First-principles data

crystal	space group	case	method	DOS near EF (about ±0.2 eV) [states/eV per atom]	average electron speed at the Fermi level [10⁵ m/s]	strain-induced change in total energy [meV/atom]	uniaxial stress (tension positive) [GPa]
NiSi	Pmmn	-4.5% uniaxial strain along [001]	MS2	0.249	6.105	33.47	-22.50